Relaxed structures from a DFT study of interstitial Al at the Si core of the basal 30° Shockley partial in SiC (P63mc)

They can include metastable forms and reference structures, such as a clean host or a free molecule. Learned potentials proposed many of the starting structures, and made any amorphous part.

The defect in the dipole's cell (AlC448Si448, net moment 1 μB), relaxed in r2SCAN:
897
Lattice="19.1785 -20.1684 -0.681 18.2296 20.1684 0.7312 0 0 12.3107" pbc="T T T"
Si 11.866 0.265 0.041
C 19.047 -2.832 0.147
Si 20.812 -2.199 0.117
C 15.39 -0.329 0.077
Si 27.638 0.617 0.058
C 17.272 -17.957 0.2
Si 20.836 -17.332 0.202
C 20.894 -5.353 0.235
Si 19.102 -4.728 0.221
C 24.466 -2.82 0.162
Si 15.487 -2.218 0.185
C 15.552 -15.435 0.288
C 20.887 -15.442 0.253
Si 19.113 -14.809 0.263
C 19.14 -12.914 0.292
C 24.501 -12.928 0.318
Si 15.585 -12.288 0.323
Si 20.925 -12.29 0.293
C 15.592 -10.404 0.322
C 20.931 -10.399 0.303
Si 17.369 -9.772 0.3
Si 22.714 -9.764 0.326
C 17.36 -7.88 0.28
C 22.705 -7.862 0.319
Si 15.581 -7.261 0.294
Si 20.917 -7.245 0.281
C 15.56 -5.375 0.265
Si 13.78 -4.755 0.306
Si 24.485 -4.722 0.274
C 13.738 -2.862 0.27
Si 10.249 -2.317 0.334
C 13.805 -12.904 0.36
C 10.257 -10.388 0.421
C 26.288 -10.407 0.392
Si 12.037 -9.773 0.371
C 12.033 -7.891 0.352
Si 10.254 -7.284 0.413
Si 26.287 -7.229 0.415
C 10.25 -5.412 0.418
C 26.288 -5.334 0.396
Si 26.269 -2.267 0.359
Si 28.074 -9.776 0.463
C 28.074 -7.87 0.495
Si 8.48 -4.783 0.494
C 8.486 -2.905 0.535
C 31.706 -5.371 0.628
Si 29.935 -4.734 0.593
Si 8.667 0.248 0.592
C 3.224 -2.844 0.673
Si 5.001 -2.22 0.654
C 30.083 -2.839 0.755
Si 31.836 -2.202 0.764
C 5.075 -0.326 0.752
Si 3.328 0.313 0.783
C 31.904 -0.302 0.866
Si 35.429 0.32 0.852
C 3.426 2.203 0.879
Si 7.05 2.788 0.941
Si 30.168 0.339 0.959
C 8.847 2.115 0.99
C 30.208 2.24 1.035
Si 33.741 2.845 0.969
C 7.09 4.685 1
Si 5.303 5.338 0.968
Si 7.112 7.859 1.046
Si 28.49 2.986 1.146
Si 10.697 5.296 1.124
Si 32.018 5.374 1.068
C 10.69 7.209 1.129
C 28.493 4.835 1.156
Si 26.71 5.427 1.224
C 26.709 7.302 1.22
Si 12.474 7.848 1.211
Si 28.489 7.908 1.164
C 12.47 9.745 1.226
Si 24.927 10.403 1.221
C 24.93 12.283 1.219
C 25.009 2.235 1.276
Si 12.521 2.786 1.35
Si 23.225 2.861 1.342
C 12.496 4.683 1.258
C 17.863 4.727 1.349
C 23.185 4.75 1.303
Si 16.075 5.349 1.323
Si 21.404 5.373 1.328
C 16.052 7.245 1.283
C 21.385 7.265 1.301
Si 17.828 7.876 1.301
Si 23.154 7.9 1.274
C 17.821 9.764 1.293
C 23.15 9.779 1.26
Si 14.255 10.383 1.268
Si 19.599 10.4 1.291
C 14.267 12.281 1.294
C 19.609 12.292 1.301
Si 12.489 12.907 1.265
Si 17.834 12.913 1.314
Si 23.161 12.911 1.268
C 17.863 14.803 1.35
C 23.177 14.793 1.302
Si 21.414 15.432 1.342
Si 25.096 0.331 1.389
C 14.337 2.19 1.414
C 19.701 2.217 1.407
Si 17.913 2.838 1.412
Si 16.094 15.435 1.356
C 16.149 17.332 1.424
Si 17.934 17.963 1.431
C 23.36 -0.306 1.48
Si 19.8 0.322 1.512
C 18.01 19.859 1.506
C 18.053 -0.32 1.558
Si 14.447 0.299 1.591
C 19.933 -17.959 1.728
Si 18.169 -17.329 1.747
C 16.388 -2.846 1.723
C 21.735 -2.824 1.675
Si 18.144 -2.209 1.672
Si 23.511 -2.194 1.666
C 12.659 -0.351 1.688
C 18.215 -15.44 1.797
Si 16.447 -14.806 1.826
Si 21.792 -14.816 1.801
C 21.818 -12.917 1.831
Si 18.251 -12.29 1.835
C 18.259 -10.402 1.838
Si 20.038 -9.769 1.838
C 14.694 -7.881 1.842
C 20.028 -7.873 1.821
Si 18.246 -7.253 1.811
C 18.222 -5.365 1.772
C 23.583 -5.34 1.817
Si 16.438 -4.739 1.785
Si 21.783 -4.722 1.766
Si 12.824 -2.233 1.801
C 16.47 -12.913 1.854
Si 12.926 -12.272 1.91
Si 23.606 -12.296 1.854
C 12.928 -10.396 1.902
C 23.608 -10.4 1.872
Si 14.703 -9.771 1.864
Si 25.393 -9.767 1.924
C 25.386 -7.861 1.938
Si 12.913 -7.265 1.878
Si 23.598 -7.237 1.865
C 12.893 -5.379 1.861
Si 11.113 -4.757 1.94
Si 27.206 -4.681 1.945
C 11.065 -2.831 1.947
C 27.234 -2.749 1.95
Si 9.365 -9.771 1.969
C 9.363 -7.896 1.957
Si 7.591 -7.274 2.018
C 7.6 -5.399 2.043
Si 28.972 -7.238 2.053
C 28.99 -5.334 2.085
Si 5.841 -4.748 2.106
Si 7.666 -2.258 2.117
Si 32.606 -4.731 2.191
C 5.878 -2.855 2.166
Si 2.354 -2.208 2.224
Si 29.085 -2.179 2.22
C 7.827 -0.366 2.196
C 32.689 -2.833 2.29
Si 34.466 -2.204 2.303
C 2.424 -0.313 2.3
Si 0.672 0.319 2.326
Si 6.027 0.288 2.28
C 34.537 -0.306 2.385
Si 32.78 0.331 2.427
Si 27.647 0.553 2.383
C 6.126 2.175 2.448
Si 4.344 2.82 2.434
C 29.28 -0.301 2.486
C 32.851 2.22 2.507
C 4.394 4.713 2.492
Si 9.78 2.727 2.62
Si 31.099 2.863 2.575
C 9.79 4.645 2.628
C 31.127 4.752 2.614
Si 8 5.309 2.563
C 8.008 7.22 2.59
C 27.623 2.377 2.703
Si 29.374 5.427 2.688
C 29.378 7.302 2.695
Si 9.793 7.846 2.659
C 9.79 9.749 2.691
Si 25.851 2.92 2.797
C 25.827 4.793 2.776
Si 13.393 5.328 2.799
Si 24.053 5.4 2.827
C 13.376 7.228 2.764
C 18.721 7.256 2.846
C 24.043 7.285 2.809
Si 15.154 7.864 2.812
Si 20.493 7.886 2.839
Si 25.817 7.909 2.765
C 15.148 9.755 2.813
C 20.487 9.771 2.826
C 25.816 9.782 2.751
Si 11.573 10.385 2.756
Si 16.929 10.392 2.831
Si 22.263 10.405 2.804
C 11.578 12.291 2.788
C 16.94 12.288 2.849
C 22.271 12.292 2.809
Si 15.163 12.91 2.843
Si 20.499 12.916 2.841
C 11.605 2.135 2.893
C 22.354 2.229 2.897
Si 15.234 2.824 2.941
Si 20.572 2.849 2.929
C 15.188 4.713 2.862
C 20.525 4.737 2.878
Si 18.743 5.362 2.88
C 15.197 14.801 2.883
C 20.523 14.802 2.876
Si 18.757 15.435 2.899
C 26.052 -0.253 2.957
Si 22.447 0.334 3.007
C 17.031 2.207 2.96
C 18.804 17.33 2.96
C 15.396 -0.334 3.119
C 20.697 -0.31 3.062
Si 17.14 0.312 3.071
C 19.044 -2.833 3.222
Si 15.483 -2.222 3.247
Si 20.81 -2.199 3.19
C 17.274 -17.956 3.279
Si 20.837 -17.333 3.278
C 20.888 -15.443 3.331
Si 19.114 -14.809 3.341
C 15.559 -5.376 3.338
C 20.892 -5.355 3.311
Si 19.101 -4.729 3.298
C 13.737 -2.867 3.325
C 24.448 -2.79 3.25
Si 26.239 -2.121 3.34
Si 11.789 0.255 3.29
C 15.554 -15.434 3.366
C 13.807 -12.902 3.438
C 19.14 -12.914 3.37
C 24.499 -12.925 3.395
Si 15.585 -12.288 3.4
Si 20.925 -12.291 3.371
C 15.592 -10.404 3.397
C 20.93 -10.4 3.38
Si 12.038 -9.772 3.447
Si 17.369 -9.773 3.377
Si 22.713 -9.767 3.404
C 12.034 -7.891 3.429
C 17.36 -7.88 3.355
C 22.702 -7.866 3.396
Si 15.581 -7.261 3.371
Si 20.916 -7.246 3.358
Si 13.78 -4.758 3.378
Si 24.481 -4.697 3.356
C 10.257 -10.385 3.499
C 26.289 -10.409 3.472
Si 28.072 -9.773 3.54
Si 10.254 -7.285 3.481
Si 26.284 -7.221 3.488
C 10.248 -5.415 3.488
C 26.283 -5.313 3.463
C 28.069 -7.862 3.572
Si 8.477 -4.789 3.583
C 8.474 -2.916 3.646
Si 10.228 -2.315 3.595
C 31.683 -5.355 3.701
Si 29.905 -4.707 3.663
C 3.226 -2.843 3.745
Si 5.003 -2.22 3.723
C 29.958 -2.81 3.761
Si 31.769 -2.192 3.817
C 5.085 -0.326 3.796
Si 3.332 0.313 3.841
Si 8.593 0.263 3.841
Si 35.433 0.322 3.933
C 31.871 -0.294 3.954
Si 30.114 0.352 4.029
C 3.429 2.202 3.954
Si 7.036 2.803 4.026
Si 33.744 2.847 4.049
Si 5.299 5.342 4.047
C 8.812 2.139 4.087
C 30.206 2.243 4.115
C 7.082 4.695 4.079
Si 32.02 5.377 4.147
Si 7.111 7.857 4.124
C 10.216 -0.506 4.157
Si 28.478 2.942 4.225
C 28.488 4.814 4.234
Si 10.699 5.296 4.199
C 10.691 7.21 4.206
Si 28.488 7.912 4.242
C 12.501 4.687 4.329
Si 26.714 5.427 4.298
C 26.71 7.304 4.294
Si 12.473 7.85 4.288
C 12.468 9.75 4.303
C 23.15 9.78 4.336
Si 14.251 10.387 4.346
Si 24.927 10.404 4.298
C 24.931 12.285 4.296
Si 12.478 12.918 4.342
Si 23.161 12.911 4.344
C 24.989 2.273 4.352
Si 12.535 2.796 4.421
Si 23.214 2.874 4.416
C 17.86 4.726 4.426
C 23.178 4.761 4.379
Si 16.072 5.348 4.4
Si 21.4 5.378 4.405
C 16.051 7.244 4.361
C 21.382 7.269 4.378
Si 17.827 7.876 4.379
Si 23.152 7.902 4.35
C 17.82 9.765 4.371
Si 19.598 10.4 4.368
C 14.259 12.288 4.371
C 19.609 12.293 4.379
Si 17.834 12.914 4.393
C 17.863 14.803 4.43
C 23.178 14.794 4.375
Si 16.094 15.436 4.437
Si 21.415 15.433 4.417
C 23.35 -0.284 4.549
Si 25.098 0.384 4.455
C 14.354 2.191 4.486
C 19.694 2.218 4.481
Si 17.907 2.837 4.488
C 16.156 17.331 4.51
Si 17.937 17.963 4.514
C 18.028 -0.319 4.632
Si 19.781 0.323 4.583
C 18.012 19.859 4.587
C 21.718 -2.819 4.749
Si 18.127 -2.209 4.744
Si 23.489 -2.173 4.735
C 12.844 -0.367 4.744
Si 14.532 0.297 4.652
C 19.936 -17.96 4.806
Si 18.17 -17.329 4.826
C 18.216 -5.365 4.847
Si 21.778 -4.718 4.841
C 16.371 -2.843 4.797
C 18.216 -15.44 4.876
Si 16.447 -14.805 4.905
Si 21.789 -14.811 4.88
C 16.47 -12.912 4.932
C 21.816 -12.915 4.909
Si 18.251 -12.29 4.913
Si 23.606 -12.295 4.932
C 18.258 -10.402 4.916
Si 14.708 -9.776 4.941
Si 20.037 -9.77 4.915
C 14.705 -7.893 4.92
C 20.026 -7.874 4.898
Si 18.243 -7.254 4.888
Si 23.595 -7.235 4.939
C 12.927 -5.418 4.939
C 23.576 -5.339 4.888
Si 16.431 -4.738 4.862
C 27.195 -2.726 4.923
Si 12.871 -2.261 4.875
Si 12.925 -12.272 4.987
C 12.929 -10.395 4.98
C 23.609 -10.4 4.95
Si 9.367 -9.767 5.047
Si 25.393 -9.763 5.001
C 9.366 -7.888 5.036
C 25.385 -7.854 5.012
Si 12.93 -7.285 4.956
Si 11.154 -4.837 5.014
Si 27.185 -4.658 5.011
C 11.166 -3.008 5.017
Si 7.59 -7.275 5.098
Si 28.965 -7.226 5.131
C 7.592 -5.404 5.124
C 28.974 -5.322 5.159
Si 5.832 -4.754 5.185
C 5.846 -2.868 5.246
Si 7.603 -2.25 5.199
Si 32.59 -4.725 5.264
C 32.645 -2.829 5.345
Si 2.363 -2.208 5.303
Si 29.022 -2.149 5.275
C 7.615 -0.357 5.296
Si 34.444 -2.202 5.37
C 2.443 -0.312 5.378
Si 0.681 0.318 5.404
Si 5.93 0.304 5.372
C 29.164 -0.261 5.527
C 34.534 -0.306 5.457
Si 32.78 0.33 5.492
C 6.102 2.189 5.529
Si 4.334 2.832 5.515
C 32.85 2.221 5.583
Si 31.098 2.866 5.646
C 4.388 4.721 5.57
Si 8.002 5.31 5.64
Si 9.799 2.74 5.687
C 9.796 4.652 5.705
C 31.127 4.755 5.69
C 8.008 7.221 5.669
Si 9.793 7.848 5.737
C 27.582 2.39 5.76
C 25.821 4.822 5.849
Si 29.372 5.427 5.756
C 13.374 7.228 5.843
C 29.377 7.302 5.77
Si 25.817 7.911 5.841
C 9.788 9.753 5.768
C 25.817 9.784 5.828
Si 11.571 10.391 5.833
C 10.244 -0.515 5.897
Si 25.827 2.961 5.855
C 15.187 4.713 5.943
Si 13.391 5.325 5.88
Si 24.046 5.414 5.902
C 18.719 7.258 5.923
C 24.04 7.294 5.886
Si 15.153 7.865 5.89
Si 20.491 7.89 5.916
C 15.146 9.757 5.89
C 20.487 9.774 5.904
Si 16.927 10.394 5.909
Si 22.263 10.406 5.882
C 11.571 12.299 5.865
C 16.936 12.29 5.926
C 22.272 12.294 5.887
Si 15.157 12.914 5.92
Si 20.5 12.917 5.918
C 25.934 -0.258 5.998
C 11.637 2.154 5.952
C 17.031 2.207 6.043
C 22.339 2.241 5.97
Si 15.232 2.823 6.022
Si 20.563 2.854 6.004
C 20.52 4.743 5.955
Si 18.74 5.364 5.956
C 15.186 14.806 5.957
C 20.525 14.803 5.953
Si 18.759 15.436 5.976
C 18.811 17.331 6.039
C 20.675 -0.308 6.129
Si 22.416 0.346 6.065
Si 27.586 0.569 6.12
C 15.39 -0.33 6.231
Si 11.867 0.265 6.197
Si 17.138 0.312 6.17
C 19.022 -2.835 6.29
C 24.406 -2.797 6.31
Si 15.486 -2.219 6.339
Si 20.776 -2.198 6.253
Si 26.189 -2.123 6.343
C 17.271 -17.957 6.357
Si 20.836 -17.332 6.358
C 15.552 -15.435 6.444
C 20.887 -15.442 6.409
Si 19.113 -14.809 6.419
C 19.14 -12.914 6.447
Si 20.925 -12.29 6.449
C 17.36 -7.879 6.435
Si 15.581 -7.26 6.449
Si 20.914 -7.246 6.434
C 15.56 -5.375 6.42
C 20.887 -5.357 6.384
Si 19.095 -4.729 6.372
Si 24.463 -4.699 6.429
C 13.738 -2.862 6.425
C 13.805 -12.904 6.517
C 24.501 -12.927 6.473
Si 15.584 -12.288 6.479
C 15.592 -10.404 6.478
C 20.93 -10.4 6.458
C 26.288 -10.404 6.549
Si 12.037 -9.772 6.527
Si 17.368 -9.772 6.455
Si 22.712 -9.765 6.48
C 12.034 -7.891 6.507
C 22.701 -7.867 6.471
C 26.271 -5.301 6.535
Si 13.78 -4.755 6.461
Si 10.249 -2.317 6.49
C 10.258 -10.387 6.577
Si 28.07 -9.768 6.617
C 28.064 -7.856 6.649
Si 10.254 -7.283 6.569
Si 26.28 -7.21 6.562
C 10.25 -5.412 6.573
Si 8.48 -4.783 6.649
Si 29.892 -4.694 6.733
C 8.487 -2.905 6.691
Si 8.667 0.248 6.747
C 31.675 -5.35 6.777
C 3.226 -2.844 6.829
C 29.928 -2.797 6.823
Si 5.002 -2.22 6.81
Si 31.749 -2.194 6.885
C 5.076 -0.326 6.908
Si 3.328 0.314 6.939
C 31.881 -0.297 7.012
Si 35.426 0.321 7.007
C 3.426 2.203 7.035
Si 30.14 0.348 7.071
C 8.847 2.115 7.145
Si 7.05 2.788 7.096
Si 33.74 2.845 7.125
Si 5.303 5.338 7.124
C 30.198 2.246 7.181
C 7.09 4.685 7.155
Si 32.017 5.374 7.225
Si 7.112 7.861 7.202
Si 28.473 2.975 7.284
C 28.488 4.832 7.307
Si 10.697 5.297 7.28
C 10.69 7.211 7.285
Si 28.488 7.91 7.32
C 24.959 2.324 7.399
C 12.496 4.683 7.413
Si 26.708 5.431 7.376
C 16.052 7.246 7.438
C 26.708 7.306 7.375
Si 12.473 7.852 7.366
Si 23.15 7.904 7.429
C 12.466 9.753 7.38
C 17.82 9.766 7.448
C 23.15 9.782 7.415
Si 14.25 10.389 7.423
Si 19.598 10.401 7.446
Si 24.927 10.403 7.377
C 14.256 12.29 7.448
C 24.931 12.283 7.375
Si 12.473 12.923 7.42
Si 23.161 12.911 7.424
Si 24.987 0.448 7.468
Si 12.522 2.786 7.505
Si 23.196 2.9 7.485
C 17.861 4.728 7.504
C 23.166 4.778 7.456
Si 16.074 5.35 7.478
Si 21.392 5.387 7.482
C 21.378 7.275 7.456
Si 17.826 7.878 7.456
C 19.608 12.294 7.456
Si 17.832 12.915 7.469
C 17.86 14.804 7.505
C 23.178 14.793 7.457
Si 16.09 15.437 7.51
Si 21.415 15.432 7.497
C 23.288 -0.282 7.615
C 14.338 2.19 7.57
C 19.699 2.22 7.562
Si 17.911 2.839 7.568
C 16.144 17.333 7.577
Si 17.931 17.964 7.586
C 18.049 -0.321 7.714
Si 14.449 0.298 7.747
Si 19.793 0.324 7.665
C 18.008 19.859 7.662
C 21.662 -2.821 7.803
Si 18.139 -2.21 7.827
Si 23.409 -2.177 7.769
C 12.661 -0.351 7.844
C 19.932 -17.959 7.883
Si 18.168 -17.329 7.902
C 18.221 -5.364 7.927
Si 16.437 -4.739 7.941
Si 21.767 -4.717 7.915
C 16.385 -2.846 7.878
C 27.17 -2.723 7.923
C 18.215 -15.439 7.953
Si 16.446 -14.806 7.982
Si 21.793 -14.814 7.957
C 16.47 -12.913 8.01
C 21.819 -12.916 7.986
Si 18.251 -12.29 7.991
Si 23.607 -12.293 8.01
C 18.259 -10.402 7.994
C 23.61 -10.396 8.027
Si 14.702 -9.771 8.019
Si 20.038 -9.768 7.993
C 14.694 -7.88 7.998
C 20.028 -7.872 7.977
Si 12.913 -7.265 8.034
Si 18.246 -7.252 7.967
Si 23.592 -7.234 8.014
C 12.893 -5.379 8.018
C 23.568 -5.345 7.963
Si 12.826 -2.233 7.957
Si 12.924 -12.274 8.065
C 12.928 -10.397 8.058
Si 9.365 -9.771 8.124
Si 25.394 -9.757 8.079
C 9.363 -7.896 8.113
C 25.387 -7.843 8.092
Si 11.114 -4.757 8.095
Si 27.176 -4.638 8.087
C 11.066 -2.831 8.103
Si 7.591 -7.274 8.174
Si 28.962 -7.22 8.208
C 7.6 -5.399 8.199
C 28.969 -5.312 8.234
Si 5.841 -4.748 8.262
Si 32.591 -4.727 8.338
C 5.879 -2.855 8.322
Si 7.667 -2.258 8.273
C 32.647 -2.829 8.411
Si 2.354 -2.208 8.379
Si 29.011 -2.158 8.379
Si 34.442 -2.203 8.441
C 7.827 -0.366 8.351
Si 6.027 0.288 8.436
C 2.423 -0.313 8.456
C 34.525 -0.307 8.536
Si 0.671 0.319 8.481
Si 27.606 0.564 8.468
C 29.258 -0.283 8.619
Si 32.765 0.327 8.573
C 6.126 2.175 8.604
Si 4.345 2.821 8.59
C 4.394 4.713 8.647
C 32.843 2.217 8.66
Si 31.089 2.858 8.723
Si 8 5.31 8.718
C 8.008 7.221 8.746
C 27.601 2.378 8.842
Si 9.78 2.727 8.775
C 9.79 4.645 8.783
C 31.123 4.748 8.769
Si 29.369 5.421 8.84
Si 9.793 7.85 8.814
C 9.787 9.755 8.845
Si 25.832 2.933 8.933
C 25.821 4.804 8.93
C 13.376 7.229 8.918
C 29.376 7.298 8.851
Si 25.817 7.909 8.921
C 25.816 9.782 8.907
Si 11.57 10.392 8.911
C 11.57 12.301 8.944
C 25.898 -0.104 8.969
C 11.605 2.135 9.048
C 15.189 4.713 9.018
C 20.521 4.742 9.034
Si 13.393 5.328 8.953
Si 18.74 5.364 9.036
Si 24.047 5.409 8.98
C 18.719 7.257 9.001
C 24.041 7.291 8.965
Si 15.154 7.865 8.966
Si 20.49 7.89 8.995
C 15.147 9.757 8.966
C 20.486 9.774 8.982
Si 16.928 10.394 8.986
Si 22.263 10.406 8.96
C 16.937 12.29 9.003
C 22.271 12.293 8.965
Si 15.159 12.913 8.996
Si 20.499 12.916 8.996
C 15.188 14.805 9.033
C 20.522 14.802 9.03
Si 25.906 -2.01 9.093
C 17.034 2.207 9.118
C 22.35 2.243 9.054
Si 15.236 2.824 9.097
Si 20.568 2.854 9.086
Si 18.756 15.436 9.053
C 18.803 17.33 9.113
C 20.686 -0.307 9.225
Si 17.144 0.311 9.23
Si 22.426 0.346 9.157
C 24.268 -2.815 9.314
Si 20.8 -2.197 9.348
C 15.399 -0.334 9.277
C 17.271 -17.957 9.433
Si 20.837 -17.332 9.433
C 19.038 -2.832 9.383
Si 15.487 -2.222 9.406
Si 11.789 0.255 9.445
C 15.552 -15.435 9.52
C 20.888 -15.442 9.486
Si 19.114 -14.809 9.496
C 19.141 -12.914 9.525
Si 20.925 -12.29 9.526
C 20.931 -10.399 9.536
Si 17.369 -9.772 9.532
C 17.361 -7.879 9.512
Si 15.582 -7.261 9.527
Si 20.916 -7.243 9.514
C 15.561 -5.376 9.495
C 20.891 -5.35 9.469
Si 13.781 -4.757 9.534
Si 19.099 -4.727 9.455
Si 24.459 -4.695 9.497
C 13.739 -2.867 9.483
C 13.806 -12.905 9.594
C 24.499 -12.924 9.551
Si 15.585 -12.288 9.555
C 15.592 -10.404 9.553
C 26.288 -10.405 9.625
Si 12.037 -9.773 9.603
Si 22.713 -9.764 9.559
C 12.034 -7.892 9.584
C 22.702 -7.864 9.551
Si 10.254 -7.285 9.637
Si 26.285 -7.194 9.645
C 10.248 -5.415 9.644
C 26.282 -5.263 9.63
C 10.257 -10.387 9.655
Si 28.07 -9.767 9.694
C 28.067 -7.855 9.728
Si 8.477 -4.789 9.738
Si 29.91 -4.723 9.811
C 8.475 -2.916 9.801
Si 10.228 -2.316 9.75
C 31.691 -5.362 9.853
C 3.225 -2.843 9.9
C 29.976 -2.828 9.91
Si 5.003 -2.22 9.878
Si 31.776 -2.198 9.961
C 5.085 -0.326 9.951
Si 3.332 0.313 9.996
Si 8.593 0.264 9.997
C 31.865 -0.3 10.107
Si 35.428 0.32 10.083
C 3.429 2.203 10.109
Si 30.106 0.338 10.172
C 8.812 2.139 10.242
Si 7.036 2.803 10.181
Si 33.74 2.845 10.2
C 7.082 4.695 10.234
Si 5.299 5.344 10.202
C 10.217 -0.506 10.312
C 30.198 2.23 10.27
Si 32.017 5.373 10.3
Si 7.111 7.86 10.279
Si 28.472 2.93 10.364
C 28.484 4.804 10.388
Si 10.699 5.296 10.354
C 10.691 7.21 10.36
Si 12.474 7.849 10.441
Si 28.487 7.909 10.397
C 24.986 2.294 10.512
C 12.502 4.687 10.484
C 23.176 4.766 10.536
Si 26.71 5.42 10.454
C 16.052 7.244 10.516
C 21.381 7.271 10.533
C 26.709 7.298 10.453
Si 17.827 7.876 10.534
Si 23.152 7.902 10.507
C 12.469 9.748 10.455
C 17.82 9.765 10.526
C 23.15 9.78 10.493
Si 14.253 10.385 10.5
Si 19.598 10.4 10.524
Si 24.927 10.403 10.454
C 14.263 12.285 10.525
C 19.608 12.293 10.535
C 24.931 12.284 10.451
Si 12.482 12.914 10.498
Si 17.833 12.914 10.547
Si 23.161 12.911 10.499
C 23.178 14.794 10.53
Si 25.055 0.42 10.571
C 14.354 2.191 10.642
C 19.699 2.218 10.643
Si 12.535 2.796 10.577
Si 17.91 2.837 10.647
Si 23.21 2.884 10.574
C 17.861 4.726 10.583
Si 16.073 5.348 10.556
Si 21.398 5.381 10.56
C 17.861 14.803 10.582
Si 16.091 15.435 10.587
Si 21.415 15.432 10.572
Al 27.231 -1.17 10.657
C 23.351 -0.286 10.709
Si 19.789 0.323 10.749
C 16.145 17.331 10.651
Si 17.931 17.963 10.663
C 18.008 19.859 10.74
C 18.035 -0.318 10.797
Si 14.533 0.298 10.809
C 21.727 -2.814 10.914
Si 18.136 -2.208 10.909
Si 23.507 -2.178 10.887
C 12.845 -0.366 10.9
C 19.935 -17.96 10.96
Si 18.169 -17.33 10.979
C 18.216 -15.44 11.03
Si 21.789 -14.811 11.035
Si 18.244 -7.252 11.045
C 18.219 -5.363 11.006
C 23.577 -5.335 11.045
Si 16.433 -4.737 11.02
Si 21.78 -4.713 11
C 16.378 -2.842 10.958
Si 12.871 -2.26 11.031
Si 16.446 -14.806 11.059
C 16.47 -12.913 11.087
C 21.817 -12.914 11.064
Si 12.924 -12.274 11.142
Si 18.251 -12.29 11.068
Si 23.606 -12.294 11.088
C 12.928 -10.396 11.135
C 18.258 -10.402 11.071
C 23.61 -10.397 11.106
Si 14.707 -9.777 11.097
Si 20.038 -9.768 11.071
C 14.705 -7.894 11.075
C 20.028 -7.871 11.055
Si 12.93 -7.285 11.112
Si 23.597 -7.233 11.093
C 12.927 -5.418 11.095
Si 9.366 -9.768 11.202
Si 25.395 -9.76 11.154
C 9.366 -7.889 11.191
C 25.388 -7.848 11.167
Si 11.154 -4.837 11.169
Si 27.256 -4.686 11.214
C 11.166 -3.008 11.172
Si 7.59 -7.276 11.253
Si 28.988 -7.25 11.287
C 7.592 -5.404 11.279
C 29.025 -5.371 11.319
Si 5.831 -4.754 11.34
Si 32.6 -4.733 11.417
C 5.846 -2.869 11.401
Si 7.603 -2.25 11.354
C 27.508 -2.912 11.507
C 32.664 -2.834 11.496
Si 2.36 -2.208 11.456
Si 34.454 -2.205 11.52
C 7.615 -0.357 11.452
C 2.442 -0.313 11.532
Si 5.93 0.304 11.527
Si 29.22 -2.29 11.555
C 34.536 -0.308 11.611
Si 0.679 0.318 11.558
Si 32.783 0.328 11.643
C 29.176 -0.311 11.71
C 6.101 2.189 11.684
C 32.848 2.218 11.736
Si 4.334 2.832 11.67
C 4.388 4.721 11.725
Si 9.799 2.74 11.842
Si 31.096 2.86 11.799
C 31.125 4.749 11.845
Si 8.002 5.31 11.795
C 8.008 7.221 11.823
C 27.602 2.391 11.927
C 9.796 4.652 11.859
Si 29.372 5.423 11.908
C 29.377 7.298 11.925
Si 9.794 7.847 11.891
C 9.79 9.751 11.921
Si 25.838 2.937 12.027
C 25.823 4.803 12.014
Si 13.391 5.324 12.034
C 13.374 7.226 11.997
C 24.042 7.288 12.043
Si 15.154 7.862 12.044
Si 25.818 7.908 11.998
C 15.147 9.754 12.044
C 25.817 9.782 11.984
Si 11.578 10.381 11.988
Si 22.263 10.405 12.038
C 11.588 12.279 12.022
C 22.272 12.294 12.042
C 10.243 -0.515 12.052
C 26.026 -0.314 12.11
C 11.636 2.154 12.107
C 22.357 2.232 12.134
C 15.187 4.712 12.099
C 20.526 4.738 12.112
Si 18.743 5.362 12.113
Si 24.05 5.406 12.06
C 18.721 7.256 12.078
Si 20.493 7.887 12.072
C 20.488 9.772 12.06
Si 16.929 10.392 12.064
C 16.94 12.288 12.081
Si 15.162 12.909 12.074
Si 20.5 12.916 12.074
C 15.194 14.801 12.112
C 20.524 14.803 12.108
Si 18.757 15.436 12.13
Si 22.45 0.337 12.238
C 17.031 2.207 12.199
Si 15.232 2.823 12.177
Si 20.573 2.85 12.165
C 18.806 17.331 12.191
C 20.703 -0.309 12.3
Si 17.14 0.313 12.328
